BaAg5Ga2 (space group Immm) | GGA-PBEsol (remark: without LO-TO splitting) | highest zone-center phonon: 192 cm⁻¹
LiRhS2 (space group P-3m1) | GGA-PBEsol (remark: without LO-TO splitting) | highest zone-center phonon: 339 cm⁻¹
Ta4Mo (space group R-3m) | EAM (force field) (remark: without LO-TO splitting) | highest zone-center phonon: 186 cm⁻¹
ScInSnF6 (space group P3) | vdW-DF-C09 (remark: without LO-TO splitting) | highest zone-center phonon: 484 cm⁻¹